When CH₃C(O)CC(CH₃)O(ads) → CH₃CCC(CH₃)O(ads) + O(ads) on Al-terminated RuAl(100) is calculated with harmonic transition-state theory on RPBE//rev-vdW-DF2, the log10(k_f/s⁻¹) at 200 °C is -2.0, the log10(k_f/s⁻¹) at 300 °C is 0.5, the log10(k_f/s⁻¹) at 400 °C is 2.3 and the log10 of the reverse rate constant in s⁻¹ at 300 °C, per site at unit coverages is 3.5.
We ran harmonic transition-state theory on rev-vdW-DF2 on breakup of surface-bound I2 into 2 adsorbed I on TaSi₂(10-12) terminated by Si (remark: this method missed its lab check on barriers; the saddle is mainly another motion than the bond's breaking) and found that its log10(k_f/s⁻¹) at 200 °C is 11.7, its log10(k_f/s⁻¹) at 300 °C is 11.7, its log10(k_f/s⁻¹) at 400 °C is 11.8 and its log10 of the reaction probability per gas-surface collision at 300 °C is 0.0.
When decomposition of adsorbed Rh(CH₂CHCH₂)(CO) to adsorbed Rh(CO) and adsorbed CH₂CHCH₂ on Al/Rh-terminated RhAl(110) is calculated with harmonic transition-state theory on r2SCAN+rVV10//rev-vdW-DF2 (remark: the same calculation in rev-vdW-DF2 missed its lab check on barriers; close to its periodic image, so may depend on the cell's size), the log10(k_f/s⁻¹) at 200 °C is 2.4, the log10(k_f/s⁻¹) at 300 °C is 4.2, the log10(k_f/s⁻¹) at 400 °C is 5.4 and the log10 of the reverse rate constant in s⁻¹ at 300 °C, per site at unit coverages is 8.2.
When the reaction Si(CH3)3(N(C(CH3)(NCH3))(CH3))* → Me-amd* + Si(CH3)3* on Cu(111) (Me-amd: N,N'-dimethylacetamidinate) is calculated with harmonic transition-state theory on optB88-vdW//rev-vdW-DF2 (remark: the same calculation in rev-vdW-DF2 missed its lab check on barriers), the log10(k_f/s⁻¹) at 200 °C is -2.5, the log10(k_f/s⁻¹) at 300 °C is 0.0, the log10(k_f/s⁻¹) at 400 °C is 1.7, the log10 of the reverse rate constant in s⁻¹ at 300 °C, per site at unit coverages is -0.4 and the log10 of the reaction probability per gas-surface collision at 300 °C is -9.7.
We ran harmonic transition-state theory on rev-vdW-DF2 on the reaction Rh(acac)(cod)* + O* → Rh(CH3C(O)CHC(CH2)O)(cod)* + OH* on Rh(111) (acac: acetylacetonate, cod: 1,5-cyclooctadiene) (remark: this method missed its lab check on barriers) and found that its log10 of the forward rate constant in s⁻¹ at 200 °C, per site at unit coverages is 3.1, its log10 of the forward rate constant in s⁻¹ at 300 °C, per site at unit coverages is 4.8, its log10 of the forward rate constant in s⁻¹ at 400 °C, per site at unit coverages is 6.1 and its log10 of the reverse rate constant in s⁻¹ at 300 °C, per site at unit coverages is 4.4.
When CH₃CH(CH₂)OH* dissociation to CH₂CH(CH₂)OH* + H* at the (111) surface of iridium is calculated with harmonic transition-state theory on optB88-vdW//rev-vdW-DF2 (remark: the same calculation in rev-vdW-DF2 missed its lab check on barriers), the log10(k_f/s⁻¹) at 200 °C is 6.2, the log10(k_f/s⁻¹) at 300 °C is 7.3, the log10(k_f/s⁻¹) at 400 °C is 8.0 and the log10 of the reverse rate constant in s⁻¹ at 300 °C, per site at unit coverages is 4.8.
When CH₃CCH(ads) → CH₂CCH(ads) + H(ads) on Si-terminated CoSi₂(111) is calculated with harmonic transition-state theory on rev-vdW-DF2 (remark: this method missed its lab check on barriers), the log10(k_f/s⁻¹) at 200 °C is -1.2, the log10(k_f/s⁻¹) at 300 °C is 1.2, the log10(k_f/s⁻¹) at 400 °C is 3.0, the log10 of the reverse rate constant in s⁻¹ at 300 °C, per site at unit coverages is 6.3 and the log10 of the reaction probability per gas-surface collision at 300 °C is 0.0.
When the reaction SiH* → H* + Si* on Si/Ti-terminated C54-TiSi2(131) (axes a < b < c) is calculated with harmonic transition-state theory on r2SCAN+rVV10//rev-vdW-DF2 (remark: the same calculation in rev-vdW-DF2 missed its lab check on barriers), the log10(k_f/s⁻¹) at 200 °C is 11.2, the log10(k_f/s⁻¹) at 300 °C is 11.6, the log10(k_f/s⁻¹) at 400 °C is 11.8 and the log10 of the reverse rate constant in s⁻¹ at 300 °C, per site at unit coverages is 11.1.
When the decomposition of chemisorbed or physisorbed CH₃CH(CH₃)NCCHNC(CH)CH₃ to surface-bound CH₃CH(CH₃)NCCHNC(C)CH₃ and H on Al/Co-terminated CoAl(110) is calculated with harmonic transition-state theory on rev-vdW-DF2 (remark: this method missed its lab check on barriers; the program warned about an electronic state), the log10(k_f/s⁻¹) at 200 °C is 6.8, the log10(k_f/s⁻¹) at 300 °C is 8.0 and the log10(k_f/s⁻¹) at 400 °C is 8.8.
We ran harmonic transition-state theory on rev-vdW-DF2 on the dissociation step *CH₂CH → *CH₂ + *CH on the (111) facet of Ni (remark: this method missed its lab check on barriers) and found that its log10(k_f/s⁻¹) at 200 °C is 5.4, its log10(k_f/s⁻¹) at 300 °C is 6.7, its log10(k_f/s⁻¹) at 400 °C is 7.6 and its log10 of the reverse rate constant in s⁻¹ at 300 °C, per site at unit coverages is 6.1.
We ran harmonic transition-state theory on RPBE//rev-vdW-DF2 on CHCHCHCHC* dissociation to CCHCHCHC* + H* at the (0001) surface of cobalt and found that its log10(k_f/s⁻¹) at 200 °C is 11.5, its log10(k_f/s⁻¹) at 300 °C is 11.9, its log10(k_f/s⁻¹) at 400 °C is 12.2 and its log10 of the reverse rate constant in s⁻¹ at 300 °C, per site at unit coverages is 5.6.
When the step in which adsorbed Mo(OH)Cl₄ and adsorbed H react to give adsorbed MoCl₄ and adsorbed H₂O on Mo(110) is calculated with harmonic transition-state theory on optB88-vdW//rev-vdW-DF2 (remark: the same calculation in rev-vdW-DF2 missed its lab check on barriers; only an estimate, as no saddle converged), the log10 of the forward rate constant in s⁻¹ at 200 °C, per site at unit coverages is 5.4, the log10 of the forward rate constant in s⁻¹ at 300 °C, per site at unit coverages is 7.0, the log10 of the forward rate constant in s⁻¹ at 400 °C, per site at unit coverages is 8.1 and the log10 of the reverse rate constant in s⁻¹ at 300 °C, per site at unit coverages is 9.8.
We ran harmonic transition-state theory on r2SCAN+rVV10//rev-vdW-DF2 on the reaction Ti(CH3CH(CH3)O)N* → Ti(CH3CH(CH3)O)* + N* on N/Ti-terminated TiN(100) (remark: the same calculation in rev-vdW-DF2 missed its lab check on barriers) and found that its log10(k_f/s⁻¹) at 200 °C is -23.1, its log10(k_f/s⁻¹) at 300 °C is -16.7, its log10(k_f/s⁻¹) at 400 °C is -12.1 and its log10 of the reverse rate constant in s⁻¹ at 300 °C, per site at unit coverages is 9.8.
When the decomposition of chemisorbed or physisorbed CH₂C to surface-bound CHC and H on Si/Ti-terminated Ti₅Si₃(0001) is calculated with harmonic transition-state theory on RPBE//rev-vdW-DF2 (remark: its magnetic state may differ from rev-vdW-DF2's; the program warned about an electronic state), the log10(k_f/s⁻¹) at 200 °C is 9.9, the log10(k_f/s⁻¹) at 300 °C is 10.4, the log10(k_f/s⁻¹) at 400 °C is 10.7 and the log10 of the reverse rate constant in s⁻¹ at 300 °C, per site at unit coverages is -4.5.
When the reaction Al(CH3)F2* → AlF2* + CH3* on Al/Ir-terminated IrAl(110) is calculated with harmonic transition-state theory on RPBE//rev-vdW-DF2 (remark: an earlier saddle may be higher; only an estimate, as no saddle converged), the log10(k_f/s⁻¹) at 200 °C is 9.1, the log10(k_f/s⁻¹) at 300 °C is 9.7, the log10(k_f/s⁻¹) at 400 °C is 10.1, the log10 of the reverse rate constant in s⁻¹ at 300 °C, per site at unit coverages is 8.6 and the log10 of the reaction probability per gas-surface collision at 300 °C is 0.0.
We ran harmonic transition-state theory on r2SCAN+rVV10//rev-vdW-DF2 on the reaction W(CH3)3* → W(CH3)2* + CH3* on Si-terminated tetragonal WSi2(112) (remark: the same calculation in rev-vdW-DF2 missed its lab check on barriers; the saddle has no imaginary mode on a rigid slab; further bonds break past the saddle) and found that its log10(k_f/s⁻¹) at 200 °C is 9.7, its log10(k_f/s⁻¹) at 300 °C is 10.2, its log10(k_f/s⁻¹) at 400 °C is 10.6 and its log10 of the reverse rate constant in s⁻¹ at 300 °C, per site at unit coverages is -9.5.
We ran harmonic transition-state theory on RPBE//rev-vdW-DF2 on the reaction SiH2N(CH3)2* → SiHN(CH3)2* + H* on Ni/Si-terminated NiSi(010) (axes b < a < c) and found that its log10(k_f/s⁻¹) at 200 °C is 11.8, its log10(k_f/s⁻¹) at 300 °C is 12.1, its log10(k_f/s⁻¹) at 400 °C is 12.3 and its log10 of the reverse rate constant in s⁻¹ at 300 °C, per site at unit coverages is 8.0.
When the reaction Ru(cyclo[CCHCHCHCH])(C2H5)(CO)2* → Ru(C2H5)(CO)2* + cyclo[CCHCHCHCH]* on Ru(10-15) is calculated with harmonic transition-state theory on RPBE//rev-vdW-DF2, the log10(k_f/s⁻¹) at 200 °C is 12.8, the log10(k_f/s⁻¹) at 300 °C is 12.9, the log10(k_f/s⁻¹) at 400 °C is 13.1 and the log10 of the reverse rate constant in s⁻¹ at 300 °C, per site at unit coverages is 3.6.
We ran harmonic transition-state theory on rev-vdW-DF2 on the decomposition of chemisorbed or physisorbed CH₃CH₂CH₃ to surface-bound CH₃CH₂CH₂ and H on Al/Sc-terminated Al₃Sc(111) (remark: this method missed its lab check on barriers) and found that its log10(k_f/s⁻¹) at 200 °C is -0.2, its log10(k_f/s⁻¹) at 300 °C is 1.9, its log10(k_f/s⁻¹) at 400 °C is 3.4, its log10 of the reverse rate constant in s⁻¹ at 300 °C, per site at unit coverages is 3.1 and its log10 of the reaction probability per gas-surface collision at 300 °C is -10.1.
When the reaction Al(C2H5)2(Cp)* → Al(C2H5)2* + (Cp)* on Al-terminated θ-CuAl2(001) is calculated with harmonic transition-state theory on optB88-vdW//rev-vdW-DF2 (remark: the same calculation in rev-vdW-DF2 missed its lab check on barriers), the log10(k_f/s⁻¹) at 200 °C is 11.4, the log10(k_f/s⁻¹) at 300 °C is 11.8, the log10(k_f/s⁻¹) at 400 °C is 12.0, the log10 of the reverse rate constant in s⁻¹ at 300 °C, per site at unit coverages is 7.0 and the log10 of the reaction probability per gas-surface collision at 300 °C is 0.0.
We ran harmonic transition-state theory on rev-vdW-DF2 on HCl* → Cl* + H* on Co/Si-terminated CoSi(100) (remark: this method missed its lab check on barriers) and found that its log10(k_f/s⁻¹) at 200 °C is 12.7, its log10(k_f/s⁻¹) at 300 °C is 12.7, its log10(k_f/s⁻¹) at 400 °C is 12.7, its log10 of the reverse rate constant in s⁻¹ at 300 °C, per site at unit coverages is 5.3 and its log10 of the reaction probability per gas-surface collision at 300 °C is 0.0.
When CH₃CHCHN(CH₂)CH₂(ads) → CH₂CHCHN(CH₂)CH₂(ads) + H(ads) on Si-terminated NiSi₂(111) is calculated with harmonic transition-state theory on RPBE//rev-vdW-DF2, the log10(k_f/s⁻¹) at 200 °C is 2.2, the log10(k_f/s⁻¹) at 300 °C is 4.1, the log10(k_f/s⁻¹) at 400 °C is 5.4 and the log10 of the reverse rate constant in s⁻¹ at 300 °C, per site at unit coverages is 9.5.
We ran harmonic transition-state theory on RPBE//rev-vdW-DF2 on the elementary step cyclo[C(CH₂CH₃)(SiCl₂)CHCHCHCH]* → C5H4Et* + SiCl₂* on IrSi(011) (Si termination, cell axes b < a < c) and found that its log10(k_f/s⁻¹) at 200 °C is 4.5, its log10(k_f/s⁻¹) at 300 °C is 6.1, its log10(k_f/s⁻¹) at 400 °C is 7.2 and its log10 of the reverse rate constant in s⁻¹ at 300 °C, per site at unit coverages is 1.7.
We ran harmonic transition-state theory on RPBE//rev-vdW-DF2 on the formation of MoNF₄* and H* from Mo(NH)F₄* on the Mo/N-terminated β-Mo₂N(001) slab and found that its log10(k_f/s⁻¹) at 200 °C is 0.9, its log10(k_f/s⁻¹) at 300 °C is 3.1, its log10(k_f/s⁻¹) at 400 °C is 4.7 and its log10 of the reverse rate constant in s⁻¹ at 300 °C, per site at unit coverages is 2.8.